Computed values

According to HSE06-D3(BJ)//r2SCAN+rVV10, the reaction SiCl2(g) + H* → SiHCl2* (insertion in a surface bond) at a surface Si atom on H-terminated Si(001)-(2×1) under +3.0% in-plane strain (2.51 nm² simulation cell) (remark: not checked against measurements) has a transition-state energy relative to the adsorbed state of 0.78 eV, a relative energy of the transition state (zero = separated reactants) of -0.20 eV, a reverse activation energy of 1.99 eV and an overall kinetic barrier (largest cumulative energy climb between any state and a later one) of 0.78 eV.

At the transition-state theory on optB88-vdW//r2SCAN+rVV10 level, the reaction HfCl4 → HfCl3* + Cl* at a full inhibitor layer of acetic acid (bound by AcOH → C2H3O2* + ½ H2; 7.6 per nm²) on bare (0001) face of ruthenium (1.57 nm² supercell, gas pressure 10 Pa) (remark: not checked against measurements; the inhibitors move aside, over an unknown barrier; the product can fall back, so it assumes a further step that takes 1 s; with estimated vibrations) shows a lg(r$_{net}$ / s⁻¹) per site, competing pathways excluded, T = 150 °C of -25.5, a lg(r$_{net}$ / s⁻¹) per site, competing pathways excluded, T = 250 °C of -23.1 and a lg(r$_{net}$ / s⁻¹) per site, competing pathways excluded, T = 350 °C of -21.5.

According to RPA+rSE@PBEsol//r2SCAN+rVV10, MeOH adsorbed on amorphous HfO2 with 6.7 OH per nm² (molecular adsorption, coverage 0.84 nm⁻²) (remark: not checked against measurements; one small patch, and a learned potential made the glass) has an adsorbate binding energy E$_b$ (more negative = stronger binding) of -1.15 eV.

At the r2SCAN-D4//ωB97X-D3(BJ) level, gaseous F3NO (name: trifluoramine oxide) (remark: not checked against measurements) shows a vertical IE of 13.95 eV, an AIE (cation is a loosely bound fragment complex) of 12.71 eV, an EA (adiabatic) of 3.12 eV and an anion vertical detachment energy of 5.16 eV.

At the r2SCAN ΔSCF on r2SCAN+rVV10 geometries level, a surface W atom (bonded to 10 W, and to C of the adsorbate; level with the adsorbate-free surface's top heavy atom; one of 2 alike) beside intact adsorbed PhSH on adsorbate-free W (110) facet (0.88 nm⁻² coverage) (remark: its lab check passed, but had no case like this; at best metastable, as a reacted form is lower) shows a W 4f7/2 binding energy (referenced to the Fermi level, calibrated to one measured line) of 31.20 eV, a W 4f7/2 binding energy shift relative to the substrate peak of -0.20 eV, an initial-state part of BE(W 4f7/2) − BE(substrate W 4f7/2) of -0.07 eV and a core-hole screening contribution to the W 4f7/2 BE shift relative to the substrate signal of -0.13 eV.

At the scalar-relativistic CCSD(T) level, an isolated system of one neutral chlorine atom and one neutral argon atom (lowest state found, E(AB) − E(A) − E(B)) (remark: not checked against measurements) shows an interaction energy ΔE$_{int}$ at 0.5 Å of 742.7 eV, an interaction energy ΔE$_{int}$ at 0.6 Å of 455.6 eV, an interaction energy ΔE$_{int}$ at 0.7 Å of 301.6 eV, an interaction energy ΔE$_{int}$ at 0.8 Å of 204.0 eV, an interaction energy ΔE$_{int}$ at 0.9 Å of 133.9 eV and an interaction energy ΔE$_{int}$ at 1 Å of 86.69 eV.

At the r2SCAN+rVV10 level, a gain peak (mostly the antisymmetric deformation of CH3 bonded to C) in the infrared difference spectrum (after less before, reacting groups only, field normal to the surface, 20 cm-1 line width) of the step EtSH → SEt* + H* (EtSH dissociates at a bond to H) on bare (111)-oriented Cu (slab model with a cell area of 0.9 nm²) (remark: not checked against measurements; the product may have lower forms) shows an integrated absorption intensity A gained per cell, as for one IR line of equal height of 7.3 km/mol.

At the ωB97M-V//ωB97X-D3(BJ) level, SiCl(CH$_3$)$_3$ + CH$_3$OH → SiCl(CH$_3$)$_2$(OCH$_3$) + CH$_4$ (gas-phase protonolysis) shows an Eckart tunneling coefficient of the highest-lying transition state at 100 °C of 2.3, an Eckart tunneling coefficient of the highest-lying transition state at 200 °C of 1.6, an Eckart tunneling coefficient of the highest-lying transition state at 300 °C of 1.4 and an Eckart tunneling coefficient of the highest-lying transition state at 400 °C of 1.3.

According to rev-vdW-DF2, interstitial C in the subsurface of Si-terminated NbSi$_2$(10$\bar{1}$2) (1.0 carbon atoms per nm², in the most stable of the sites lying 2.15 to 4.3 Å under the surface) (remark: this method missed its lab check on pure metals) has a ΔE$_{abs}$ of C vs. gas-phase CH$_4$ − 2 H$_2$ (negative = exothermic) of 3.41 eV and a ΔE relative to on-surface C of 1.65 eV.

At the PBE0-D3(BJ) on r2SCAN+rVV10 geometries level, the reaction Si-O + HF → Si-F + H-O of one molecule with one Si-O bond in borophosphosilicate glass with three B and two P to 14 Si (modelled as Si28B6P4O75) (at one 1.61 Å bond picked as typical, with the attacked Si bonded to 4 O, and the leaving O to 2 Si at an angle of 137° to the bond) (remark: the glass is a bond-switching model) shows a theoretical E$_{LUMO}$ − E$_{HOMO}$ at Γ for the starting cell without the molecule of 7.73 eV, a theoretical Γ-point electronic gap of the cell in the initial state (molecule in place, not yet reacted) of 7.75 eV and a theoretical Γ-point band gap of the product supercell of 7.78 eV.

According to r2SCAN+rVV10, a C atom (bonded to 3 H and N; one of 6 alike) of gaseous (cyclopentadienyl)tris(dimethylamido)hafnium (HfCp(NMe2)3) (isolated, in vacuum) has a smallest bonded C–H distance of 1.09 Å, a maximum C–H bond length of 1.10 Å and a length of the C–N bond of 1.45 Å.

At the rev-vdW-DF2 level, the reaction PF* → F* + P* on Si-terminated CoSi2(111) shows a length of the breaking F-P bond in the transition state of 1.86 Å, a magnitude of the TS imaginary frequency with the slab atoms held fixed of 166 cm^-1, a q$_{Bader}$(ads) at the TS of -0.68 e and a ZPE correction to the forward barrier of -0.03 eV.

At the r2SCAN+rVV10 level, a proton bonded to O at the 180° domain wall on (110) in polar orthorhombic (Pca2₁) HfO$_2$ (with the tetragonal pattern reversed and the polar layers in register, charge +1, defect at (0.25, 0.75, 0.25) of the non-polar parent's cell, 3-fold O site, one defect per 73 Å² of wall, wall moving with oxygen crossing the cation plane) (remark: not checked against measurements; depends on the cell's width) shows an energy barrier for moving the defect-free domain wall over the same wall area of 0.264 eV.

At the scalar-relativistic CCSD(T) level, an isolated system of one neutral neon atom and one neutral germanium atom (energies in the center-of-mass system, collision at zero impact parameter, lowest state found) (remark: not checked against measurements) shows an apsis of the collision at 1 eV of 1.938 Å, an apsis of the collision at 3 eV of 1.639 Å, an apsis of the collision at 10 eV of 1.340 Å, an apsis of the collision at 30 eV of 1.100 Å, an apsis of the collision at 100 eV of 0.863 Å and an apsis of the collision at 1000 eV of 0.4296 Å.

According to DD-RSH-CAM, Cr replacing Cd in wurtzite cadmium(II) selenide (remark: this method missed its lab check) has a most positive thermodynamically stable charge state of 1 e and a minimum stable charge state of 0.00 e.

At the HSE06 (partly with r2SCAN force constants) + T-matrix and Boltzmann transport level, Si replacing Be in wurtzite beryllia (defect charge +2, conc. 1E20 cm-3, w/o free-carrier scattering, directional avg.) (remark: the same calculation in r2SCAN missed its lab check on dopants that give free carriers; the defect's scattering is probably a little low) shows a κ$_{lat}$(200 K) of 331 W m⁻¹ K⁻¹, a κ$_{lat}$(400 K) of 155 W m⁻¹ K⁻¹ and a κ$_{lat}$(600 K) of 107 W m⁻¹ K⁻¹.

According to r2SCAN+rVV10, a C atom (bonded to 3 H and C; one of 2 alike) of gaseous (diethylamino)silane (SiH3(NEt2)) (isolated, in vacuum) has a length of the C–H bond of 1.09 Å and a C–C bond length of 1.53 Å.

At the r2SCAN+rVV10 level, the etch step *ReO3 + *F → ReO3F(g) (the Re is an adatom, and takes F from the terrace) on (0001) surface of rhenium carrying 3.8 F per nm² on the terrace (in-plane supercell area: 1.05 nm2) (remark: the saddle covers only part of the step) shows a TS Bader partial charge on the reacting F atom of -0.68 e.

At the r2SCAN+rVV10 level, a C atom (in C4H12N2Zr; bonded to 3 H and N; one of 4 alike) of the adsorbed product of the step O-H* + O-Zr(NMe2)3* → (O)2Zr(NMe2)2* + HNMe2 (earlier: Zr(NMe2)4 binds at O-H and loses NMe2 as HNMe2) on hydroxylated α-Al2O3(0001), with 15.3 bridging OH per nm² (coverage 0.73 per nm²) (remark: the product may have lower forms) shows a smallest bonded C–H distance of 1.10 Å, a maximum C–H bond length of 1.11 Å, a length of the C–N bond of 1.44 Å and a vertical position with respect to the top non-H surface atom prior to adsorption of 3.1 Å.

At the HSE06 ΔSCF on r2SCAN geometries level, As on C's site next to a vacancy of C in C in Fd-3m (charge -1, atom: C with 3 C at 1.51 to 1.55 Å and 1 As at 1.99 Å, 2.0 Å from the defect) (remark: such values missed their lab check) shows a C 1s XPS chemical shift relative to the defect-free host of -2.30 eV.

According to HSE06-D3(BJ) on r2SCAN+rVV10 geometries, a bilayer of WSSe (Se-W-S from the bottom) on MoSe2 sliding from AbA BaB to AbA CbC stacking (stacking order: bottom → top, anions: uppercase, in-plane lattices: strained to match) (remark: not checked against measurements) has a change in the electrostatic potential step (top vacuum minus bottom vacuum) of 3.2 mV and a 2D ferroelectric polarization (half the magnitude of the out-of-plane dipole change per area on switching) of 0.014 pC/m.

According to a collision-limit estimate on r2SCAN-D4//PBE0-D3(BJ), the gas-phase reaction MoCl3(OH)2 → MoCl2(OH)2 + Cl (remark: not checked against measurements) has a log10 k$_∞$ (s⁻¹), upper bound, 200 °C of -12.5, a log10 k$_∞$ (s⁻¹), upper bound, 300 °C of -7.4 and a log10 k$_∞$ (s⁻¹), upper bound, 400 °C of -3.7.

At the dielectric-dependent range-separated hybrid r2SCAN level, the C adatom defect in free-standing monolayer InSe (remark: the same atoms are lower as another defect; such values missed their lab check) shows a (0/+) charge transition level above the VBM of 1.11 eV, a (0/+) charge transition level below the CBM of 2.07 eV, a (+1/0) charge transition level relative to the vacuum level of -5.84 eV, a (−/0) charge transition level above the VBM of 2.22 eV, a (−/0) charge transition level below the CBM of 0.96 eV and a (0/-1) charge transition level relative to the vacuum level of -4.72 eV.

According to optB88-vdW//rev-vdW-DF2, cyclo[C(CH2CH3)(Si)CHCHCHCH] adsorbed on Ni/Si-terminated NiSi(010) (axes b < a < c) (remark: the same calculation in rev-vdW-DF2 missed its lab check) has an energy of formation from CH$_4$(g), SiH$_4$(g) and H$_2$(g) of 5.32 eV.

At the DD-r2SCAN level, Mg on Zr's site next to a vacancy of O in monoclinic ZrO2 in P21/c (in its lowest form at each charge) (remark: not checked against measurements) shows a lowest eigenvalue of the elastic dipole tensor in charge state 0 (positive for lattice expansion) of -8.2 eV, an intermediate eigenvalue of the elastic dipole tensor in charge state 0 (positive for lattice expansion) of -1.3 eV and a largest principal value of the elastic dipole tensor in charge state 0 (positive for lattice expansion) of 0.9 eV.

According to optB88-vdW//r2SCAN+rVV10, the reaction HfCp(OMe)3 → Hf(C5H5)(OMe)2* + OMe* (HfCp(OMe)3 = (cyclopentadienyl)trimethoxohafnium) on amorphous WO$_3$ slab with a surface OH density of 4.1 per nm², modeling the native oxide on tungsten (1.46 nm² periodic slab model) (remark: r2SCAN+rVV10 missed its lab check on barriers; a lower path may exist; a structure isn't fully relaxed; one patch of a glass that a learned potential made; other bonds change too; the adsorbed molecule has a nearly broken bond) has a ΔE‡ (from the adsorbed state) of 0.42 eV.

According to HSE06, Fe replacing B in zinc-blende boron nitride (remark: this method missed its lab check on levels) has a zero-phonon line energy E$_{ZPL}$ for capture of a hole by the defect with charge -1 of 3.23 eV, a relaxation energy for hole capture in charge state -1 of 0.39 eV, an average vibrational quantum for hole capture by a center of charge -1 of 145 meV, a Huang–Rhys factor (lower bound) for hole capture in the -1 charge state of 2.7, a classical energy barrier for hole capture by multiphonon emission at charge -1 of 5.17 eV and a peak emission energy E$_{em}$ for hole capture at charge -1 (if radiative) of 2.84 eV.

According to HISS, the F_O defect in a-In-Ga-O (In/Ga = 1/2) (on a fourfold-coordinated O site with Ga (1.90, 1.90, 1.97 Å) and In (2.54 Å) neighbors in the pristine host) (remark: a learned potential made the glass; not checked against measurements; one site in one model) has an O-vacancy filling reaction energy vs. ½F$_2$ (q$_{empty}$ = 0, q$_{filled}$ = +1, E$_F$ at CBM, favorable below zero) of -4.60 eV and an O-vacancy filling reaction energy vs. ½F$_2$ (q$_{empty}$ = +2, q$_{filled}$ = +1, E$_F$ at CBM, favorable below zero) of -5.40 eV.

According to scalar-relativistic r2SCAN, an isolated system of one neutral nickel atom and one neutral bromine atom (classical trajectories on the repulsive branch of the lowest potential curve found, Ni impinging on stationary Br, laboratory impact energy) (remark: not checked against measurements) has a S$_n$ at 173 eV of 307 eV Å², a S$_n$ at 520 eV of 590 eV Å², a S$_n$ at 1735 eV of 1100 eV Å² and a S$_n$ at 5204 eV of 1680 eV Å².

At the rev-vdW-DF2 level, bond scission in MoCl$_5$* yielding MoCl$_4$* + Cl* on hexagonal MoSi$_2$(10$\bar{1}$1) terminated by Si atoms (remark: this method missed its lab check; the surface itself rearranges; it probably has a faster way to split) shows a forward barrier E$_a$,fwd, referenced to the adsorbed reactant of 0.26 eV and an apparent activation barrier, referenced to the gas-phase reactant of -2.80 eV.

At the r2SCAN+rVV10 level, polar orthorhombic (Pca21) HfO2 with Mg on 3.12% of the cation sites and compensating vacancies on 1.56% of the O sites (clamped to the polar phase's (001) plane at +3% biaxial strain, in its own lowest orientation, one quasi-random Hf31MgO63 cell) shows a cell volume per cation of 34.27 Å^3 and an average biaxial film stress σ$_f$ (compressive negative) of 8.7 GPa.

At the LDA level, polar orthorhombic (Pca21) Hf0.5Zr0.5O2 with La on 12.5% of the cation sites and Ta on 12.5% of the cation sites (stress-free, one quasi-random Hf12Zr12La4Ta4O64 cell, uniform polarization reversal with oxygen crossing the cation planes, through Pbcm) (remark: not checked against measurements; the polar phase is strongly distorted) shows an energy barrier for polarization reversal of 122.3 meV per formula unit, a ΔE between final and initial polarization states, E$_{final}$ − E$_{initial}$, with dopants kept on their original sites of 2.2 meV per formula unit and a switched charge density along c divided by two (P$_s$) of 71.7 μC cm⁻².